Computed values

* m-hafnium(IV) oxide, Sn-on-Hf substitution (SnHf): DD-RSH-CAM d_NN(Sn–O) at q = 0 2.02 Å, Sn off-site displacement, q = 0 0.05 Å, d_NN(Sn–O) at q = -2 2.10 Å, Sn off-site displacement, q = -2 0.16 Å